Calculated properties

AMSET in r2SCAN with spin-orbit coupling gives spinel cadmium aluminate [Fd-3m, #227] (temperature: 600, carriers: holes, doping: 19) a Seebeck coefficient calculated with AMSET at 600 K and a hole concentration of 10¹⁹ cm⁻³ of 567 μV K⁻¹. HSE gives Ta3Bi4Sr8SbO24 [P-1, #2] a mean atomic volume of 14.7 Å^3/atom. r²SCAN gives In4Au3La [R-3m, #166] a mass per unit volume of 9.72 g cm⁻³, a ΔE vs. competing phases of 58 meV per atom, a cohesive energy of the solid of 3.47 eV/atom and a DOS(EF) of 0.55 per eV per atom. r2SCAN+rVV10 gives SnSrSe2 [C2/c, #15] a formation energy of -1.40 eV/atom.